r²SCAN+rVV10 predicts that a freestanding anatase-phase (I41/amd) TiO2 nanosheet with (101) faces and 6 cation layers (2×1 in-plane supercell, bare slab, 1 Ta replacing Ti plus 1 N replacing O in a 39 Å² cell, dopants in the topmost cation layer) (remark: not checked against measurements) has a d_min(Ta–N) of 2.03 Å and a mean Δ(bond vector) far from dopants of 0.01 Å.